DFT results

An In atom (with a share of the trapped electrons; neighbours O at 2.11, 2.15, 2.15 and 2.17 Å; nearest metal In at 2.99 Å; 1.99 Å from the defect) at an O vacancy holding one H (charge -1; as H on metal; the missing O was bonded to 4 In; nearest metals In at 2.0 Å, In at 2.0 Å, In at 2.5 Å, In at 2.5 Å and Zn at 3.4 Å) in a-InGaZnO (In:Ga:Zn = 10:1:1) was studied in LAK on r²SCAN geometries (remark: such values missed their lab check, which had only other elements; a learned potential made the glass; it may ionize in a larger cell; metals trap two of the electrons, and in HSE06 such forms are almost never as stable as charge +1), where its ¹¹⁵In nuclear quadrupole coupling constant (C_Q) equals -171 MHz and its quadrupolar asymmetry equals 0.85.
Within r²SCAN ΔSCF, F incorporated on the O sublattice adjacent to Si incorporated on the Ge sublattice (F_O–Si_Ge) in tetragonal germanium dioxide (charge +1, atom: O with 1 Si at 1.70 Å and 2 Ge at 1.89 Å, 1.7 Å from the defect) (remark: such values missed their lab check) is found to have an O 1s binding energy shift with respect to the pristine bulk of 0.86 eV, an initial-state O 1s binding-energy shift with respect to the pristine crystal of 0.55 eV and a final-state contribution to the O 1s core-level shift relative to the perfect crystal of 0.31 eV.
Within DFT-HSE06, a regular Si atom (as a self-trapping site) near the interface of HfO2/nitrided SiO2 on Si(001) (d = 2.9 Å into a-SiO2 from the second SiO2–HfO2 interface (#3), 4 O nearest neighbours) (remark: one site in one model; shallow levels aren't counted) is found to have a stable charge state throughout the Si band gap of 0.00 e.
Within DD-r²SCAN, Cl on C's site next to vanadium (V, which isn't a vacancy) on Si's site in 4H-SiC (space group P63mc) (on the quasi-cubic site of C and the quasi-cubic site of Si, net spin 2 μB at charge +2 and 3 μB at charge +1) (remark: the spin is unsure; from an extrapolated curve; such barriers missed their lab check, and real ones can be far lower) is found to have a hole capture barrier E_b (classical, CCD, initial charge state q = +1) of 1.18 eV.
solid Al2(C6H14NO)2(Me)4 (C6H14NO has SMILES CC(C)N([O-])C(C)C) (molecular crystal in the P-1 structure, primitive cell of 1 formula unit) was studied in r²SCAN+rVV10//rev-vdW-DF2 (remark: the same calculation in rev-vdW-DF2 missed its lab check on differences between like compounds; melting and decomposition are ignored; a very soft mode may overstate the entropy and pressure), where its log₁₀[p_vap(25 °C)/Pa] equals -5.0, its log₁₀[p_vap(125 °C)/Pa] equals 0.6, its log₁₀[p_vap(175 °C)/Pa] equals 2.5, its log₁₀[p_vap(225 °C)/Pa] equals 4.0 and its solid–vapour equilibrium temperature at 1 Torr equals 437 K.
Within PBEsol on HSE06 geometries, an O vacancy (charge -1; spin moment 1 μB; 1.8 Å into the amorphous Al2O3 from the interface at the C face (000-1) of 4H-SiC; nearest its centre are Al at 1.2 Å, Al at 1.8 Å and Al at 2.0 Å) in a stack of Al2O3/4H-SiC(0001) (remark: atoms' shifts narrowly missed their lab check; one small model of the interface) is found to have a change in initial-state Al 2p binding energy caused by the defect at one atom 1.2 Å from its centre of -1.13 eV, a change in initial-state Al 2p binding energy caused by the defect at one atom 1.8 Å from its centre of -0.95 eV, a change in initial-state Al 2p binding energy caused by the defect at one atom 2.0 Å from its centre of -0.77 eV, a defect-induced O 1s core-level binding energy shift (initial-state approximation, single atom at 2.4 Å from the defect centre, lower-valued of 2 groups there) of -0.47 eV, a defect-induced chemical shift of the oxygen 1s binding energy (initial state, one atom, higher-valued of 2 environments at 2.4 Å from the defect centre) of -0.16 eV and a change in initial-state O 1s binding energy caused by the defect at one atom 2.6 Å from its centre of -0.31 eV.
Within PW6B95-D3(BJ)//ωB97X-D3(BJ), the homogeneous gas-phase protolytic reaction between WH2Cl4 and H2 producing WH3Cl3 and HCl (remark: the same calculation in ωB97M-V missed its lab check on transition metals' reaction enthalpies) is found to have an enthalpy of reaction at 298 K of 36.8 kJ/mol.
Within RPBE//rev-vdW-DF2, AlI3 on acac-precovered (2.2 nm⁻²) Al-terminated θ-CuAl2(001) (1.83 nm² cell, acac: acetylacetonate) (remark: the same calculation in rev-vdW-DF2 missed its lab check on clean surfaces; the layer rearranges into a higher form than its reference, and a lower one may exist; an adsorbed state may be short-lived; the layer has a lower arrangement that the search missed; the clean surface's cell may differ in width) is found to have an adsorption energy relative to that on the clean surface (positive = destabilized) of 2.09 eV.
Within DFT-r2SCAN, an O atom (neighbours Zn at 1.90 Å (which has 3 O), Zn at 1.91 Å (3 O), Zn at 1.98 Å (5 O), In at 2.23 Å (5 O); 3.08 Å from the defect) at an O vacancy (charge +2; the missing O was bonded to 4 Zn; nearest metals Zn at 2.5 Å, Zn at 2.6 Å, Zn at 2.6 Å, Zn at 2.9 Å and Zn at 3.0 Å) in amorphous In-Ga-Zn oxide (In:Ga:Zn = 5:1:6) (remark: not checked against measurements; a learned potential made the glass; without the cell's charged background, about 0.2 eV higher per unit of positive charge; with the core hole its sign may differ) is found to have an initial-state O 1s binding energy relative to the average for oxygen in the defect-free film of 0.51 eV and an initial-state contribution to the O 1s binding energy shift, referenced to the same atom with no defect present of 0.39 eV.
a double O substitution at adjacent upper and lower Se sites of an isolated 2H-MoSe2 monolayer was studied in dielectric-dependent range-separated hybrid r²SCAN (remark: a charge is only barely stable), where its favoured charge state q for E_F in the middle of the gap equals 0.00 e, its most positive thermodynamically stable charge equals 0.00 e and its lowest thermodynamically stable charge state equals -1 e.
Hf0.5Zr0.5O2:(Ba,W) in the polar Pca2₁ phase, on 6.25% and 6.25% of cation sites respectively (zero stress, single Hf14Zr14Ba2W2O64 SQS, single domain, axis 1 ∥ long axis, axis 3 ∥ P (fluorite reference)) was studied in r²SCAN+rVV10 (remark: not checked against measurements), where its elastic constant C11 equals 237 GPa, its elastic constant C22 equals 319 GPa, its elastic constant C33 equals 328 GPa, its elastic constant C23 equals 111 GPa, its elastic constant C13 equals 72 GPa and its elastic constant C12 equals 90 GPa.
Within rev-vdW-DF2, an ordered monolayer of the aminosilane C8H21NSi (O-H* + R-SiMe2(NMe2) → O-SiMe2R* + HNMe2, R = butyl) on hydroxylated rutile SnO2(110), with 4.7 terminal OH and 4.7 bridging OH per nm² (2.33 molecules per nm², 1 per cell) (remark: this kind of calculation missed its lab check; sensitive to the slab's thickness) is found to have a d_SAM (top uncoated-surface atom to top adsorbate atom, excl. H) of 5.4 angstrom.
Within rev-vdW-DF2, an ordered monolayer of the thiol C12H26S (R-SH → RS* + ½ H2, R = dodecyl) on bare TiC(100) (3.57 molecules per nm², 1 per cell) (remark: this kind of calculation missed its lab check; such tilts were far too large) is found to have a polar angle of the tail axis measured from the substrate normal of 53 °.
Within DFT-PBEsol, the band of the O-H stretch of hydrogen-bonded OH bonded to Mo (one mode per cell) at the reacting site after the step O-MoOCl3* + H2O → O-MoOCl2(OH)* + HCl (earlier: MoOCl4 binds at O-H and loses Cl as HCl) on α-cristobalite SiO2(101) with 4.9 single silanols per nm² (1.6 nm² cell) (remark: the product may have lower forms) is found to have an average length of the stretching bonds of 1.022 angstrom.
Al(iPr-amd)(C2H5)* → Al(C2H5)* + iPr-amd* on the Al-terminated NiAl(100) surface (iPr-amd: N,N'-diisopropylacetamidinate) was studied in rev-vdW-DF2 (remark: DFT didn't follow the whole path), where its Al-N bond length in the transition state (breaking bond) equals 3.13 angstrom, its rigid-slab imaginary frequency at the first-order saddle point, given as a positive number equals 64 cm-1 and its ZPE correction to E_a,fwd equals -0.05 eV.
a 2-atom rhenium cluster on oxygen-covered W(110) (1/2 monolayer, three-fold hollows, 2×1) (most stable structure found, including reactions with the surface) was studied in r²SCAN+rVV10 (remark: this method missed its lab check; it reacts with the surface, and a lower structure may well be missing), where its energy gain per atom on clustering of isolated adatoms (positive if clustering is favorable) equals 1.14 eV, its formation energy per metal atom (reference: bulk metal) equals 2.07 eV and its binding energy per atom relative to free atoms (positive = bound) equals 5.89 eV.
An O atom (bonded to 1 In, 1 Ga and 2 Zn; 2.71 Å from the defect) at an O vacancy holding two H (charge +2; as one H on metal and a hydroxyl; the missing O was bonded to 3 In and 1 Zn; nearest metals In at 2.0 Å, Zn at 2.3 Å, In at 2.4 Å, In at 2.8 Å and Zn at 2.8 Å) in a-InGaZnO (In:Ga:Zn = 2:1:3) was studied in DFT-r2SCAN (remark: not checked against measurements; a learned potential made the glass; without the cell's charged background, about 0.2 eV higher per unit of positive charge; with the core hole its sign may differ), where its initial-state O 1s binding energy relative to the average for oxygen in the defect-free film equals 0.69 eV and its initial-state contribution to the O 1s binding energy shift, referenced to the same atom with no defect present equals 0.25 eV.
Within ωB97M-V//ωB97X-D3(BJ), the protolytic cleavage of a ligand from RuCl4 by (CH3)3CNH2 yielding Ru((CH3)3CNH)Cl3 and HCl in the gas phase (remark: this method missed its lab check on transition metals' reaction enthalpies; a ground state's spin is unsure) is found to have an enthalpy of reaction at 298 K of -48.8 kJ/mol, a molar Gibbs energy change on reaction at 100 °C and a pressure of 1 bar of -41.9 kJ/mol, a molar Gibbs energy change on reaction at 200 °C and a pressure of 1 bar of -39.9 kJ/mol, a molar Gibbs energy change on reaction at 300 °C and a pressure of 1 bar of -38.0 kJ/mol and a molar Gibbs energy change on reaction at 400 °C and a pressure of 1 bar of -36.2 kJ/mol.
Within PBEsol ΔSCF on HSE06 geometries, an O atom (bonded to 3 Si at 1.75 to 1.80 Å; 4.4 Å from the defect's centre; 2.8 Å into the amorphous SiO2 from the interface) at an O vacancy (charge +2; 5.4 Å into the amorphous SiO2 from the interface) in a stack of SiO2/4H-SiC(1-100) (remark: atoms' shifts narrowly missed their lab check; one small model of the interface) is found to have an O 1s core-electron binding energy shift (ΔCEBE), zeroed at the interior average of the amorphous SiO2 film without the defect of 2.75 eV, an O 1s core-level shift in the initial-state approximation, relative to the average for atoms inside the amorphous SiO2 in the absence of the defect of 3.24 eV and a screening contribution to the O 1s binding-energy shift with respect to the average inside the a-SiO2 without the defect of -0.49 eV.
Within r²SCAN with half a core hole, an O atom (neighbours In at 2.03 Å (which has 5 O), In at 2.07 Å (6 O), In at 2.09 Å (5 O)) in a-InGaZnO (In:Ga:Zn = 3:2:1) (pristine structure from quench run 1, 1 eV line broadening, absolute energy scale set by the measured peak of ZnO) (remark: such values missed their lab check; a learned potential made the glass) is found to have an oxygen K-edge photoabsorption onset (defined by σ reaching 0.25 Mb) of 530.58 eV, a centroid energy of the O K-edge absorption spectrum between 528 and 548 eV of 538.62 eV, an oxygen K-edge absorption peak energy (1st of 3 peaks) of 532.9 eV, a hν at the 2nd of 3 O K-edge absorption maxima of 537.8 eV and an oxygen K-edge NEXAFS peak position (3rd peak out of 3) of 540.8 eV.
the B_Ti defect 0.8 Å beneath the Si/Ti-terminated (210) surface of TiSi (b < c < a setting, B moves off the lattice site on relaxation) was studied in rev-vdW-DF2 (remark: this method missed its lab check on pure metals), where its energy change on replacing one titanium atom with boron drawn from gaseous BH3 less 3/2 H2, the removed atom going to solid titanium equals 1.99 eV and its ΔE_seg (this site minus the equivalent site at 5.1 Å depth) equals -0.67 eV.
An O atom (bonded to 2 In and 2 Zn at 1.95 to 2.20 Å) in a-InGaZnO (In:Ga:Zn = 4:1:1) (defect-free quenched configuration #6) was studied in LAK on r²SCAN geometries (remark: such values missed their lab check; a learned potential made the glass; the sign means little, as η is near 1), where its C_Q(¹⁷O) equals 1.85 MHz.
A surface O atom (bonded to H and Zr; accepting an H bond from O; 0.3 Å above the adsorbate-free surface's top heavy atom) beside intact adsorbed CO2 on hydroxylated m-ZrO2(-111) slab with 4.5 bridge-bonded OH per nm² of surface (coverage = 0.75/nm2) was studied in r²SCAN on r²SCAN+rVV10 geometries (remark: a bond of the surface opens), where its net Bader charge of the oxygen atom in the ground state equals -1.33 e and its final-state partial charge on O from Bader analysis, including the charge of the core hole equals -0.81 e.
An ordered monolayer of the phosphonic acid C12H27O3P (R-PO(OH)2 → RPO3H* + ½ H2, R = dodecyl) on bare Al(111) (3.63 molecules per nm², 1 per cell) was studied in rev-vdW-DF2 (remark: this kind of calculation missed its lab check), where its d_SAM (top uncoated-surface atom to top adsorbate atom, excl. H) equals 12.8 angstrom.
Within transition-state theory on r²SCAN+rVV10, one Ar atom in amorphous TiSi2O6 (at one cell's bottleneck, in a ring of 3 Ti, 3 Si and 6 O atoms, centred 2.11 Å from the nearest atom of the undisturbed glass, closest contact Ar to O 2.64 Å) (remark: not checked against measurements; a learned potential made the glass; uncertain by an order of magnitude or more; a real film may be far more permeable) is found to have a log_10 of the 25 °C dilute-gas permeability through that cell, expressed in mol s⁻¹ m⁻¹ Pa⁻¹ of -39.6, a log_10 of the 200 °C dilute-gas permeability through that cell, expressed in mol s⁻¹ m⁻¹ Pa⁻¹ of -30.2, a log_10 of the 400 °C dilute-gas permeability through that cell, expressed in mol s⁻¹ m⁻¹ Pa⁻¹ of -25.5 and a log_10 of the 900 °C dilute-gas permeability through that cell, expressed in mol s⁻¹ m⁻¹ Pa⁻¹ of -20.7.
Within r²SCAN+rVV10 on rev-vdW-DF2 geometries, an ordered monolayer of the carboxylic acid C5H10O2 (R-COOH → RCOO* + ½ H2, R = butyl) on pristine (0001) facet of Re (Γ = 3.81 molecules nm⁻², 1/cell) (remark: this kind of calculation missed its lab check; such changes were mostly too negative) is found to have a work function shift ΔΦ on coating of -1.52 eV.
Be incorporated on the Ga sublattice adjacent to Li at an interstitial site (Be_Ga–Li_i) in monoclinic gallium oxide (minimum-energy configuration at every charge state) was studied in DFT-r2SCAN (remark: not checked against measurements), where its relaxation volume in charge state 0 equals 1.2 Å^3, its slope of the defect formation energy versus biaxial strain in the (001) plane (tensile positive) for charge state 0 equals -2 meV/% and its formation energy change per unit tensile strain under [100] uniaxial stress, defect charge 0 equals -89 meV/%.
The reaction Si-O + NH3 → Si-NH2 + H-O of one molecule with one Si-O bond in a-Y2Si2O7 (scission of a representative 1.67 Å bond, with 4 O around the attacked silicon and 2 Si subtending 123° at the leaving oxygen) was studied in r²SCAN on r²SCAN+rVV10 geometries (remark: the same calculation in r2SCAN+rVV10 missed its lab check on reaction energies; a learned potential made the glass; other bonds change too; the search is unsure in glasses with a metal), where its reaction energy relative to the gas-phase molecule and the pristine glass (negative = exothermic) equals 1.53 eV.
Within r²SCAN+rVV10, the reaction Hf-O + CH3OH → Hf-OCH3 + H-O of one molecule with one Hf-O bond in a-HfSiO4 (for one 1.87 Å bond taken because it yields a low product, with the molecule placed alongside but not yet reacted, the attacked Hf being bonded to 6 O and the leaving O to 2 Hf at an angle of 149° to that bond) (remark: a learned potential made the glass; other bonds change too) is found to have a d(Hf–O) between the attacked and leaving atoms of 1.92 angstrom, a separation between the Hf under attack and the incoming molecule's O of 2.20 angstrom, an internuclear distance r from the transferred H to the O of the attacking molecule of 1.00 angstrom and an interatomic distance between the departing O and the migrating H of 2.38 angstrom.
Zn incorporated on the Al sublattice adjacent to a vacancy on the Al sublattice (Zn_Al–V_Al) in wurtzite aluminum nitride (space group P6_3mc) (q = 0, S = 1, approx. Cs point group) was studied in DD-PBE0 on HSE06 geometries (remark: the ground state is unsure; may be spin-contaminated), where its total spin population on the Al atoms equals 0.02 electrons, its total spin population on the N atoms equals 1.99 electrons and its total spin population on the Zn atoms equals -0.01 electrons.
The reaction Zr* + 4 F* + 4 CH4(g) → Zr vacancy + Zr(CH3)4(g) + 4 HF(g) at a top Zr atom (originally bonded to 6 F; already out on the surface, 6.4 Å from its lattice site) on fluorinated monoclinic ZrO2(-111), with 18.0 F per nm² (in a rebuilt form of the surface, 1.33 nm² cell) was studied in HSE06-D3(BJ)//r²SCAN+rVV10 (remark: r2SCAN+rVV10 missed its lab check on which materials etch; the surface has many rebuilt forms, and lower ones may exist; the surface is metastable, as it has a lower form), where its net reaction energy per atom removed equals 11.98 eV.
Within DFT-r2SCAN, Mn on Ga's site next to S on N's site in wurtzite GaN (space group P63mc) (charge 0, Cs symmetry, local vibrational mode: the highest of 3, in a phonon gap) (remark: its lab check passed, but had no case like this) is found to have a vibrational frequency in the harmonic approximation of 413 cm-1 and a harmonic vibrational wavenumber after ³²S → ³⁴S isotopic substitution at the S atom of the defect of 404 cm-1.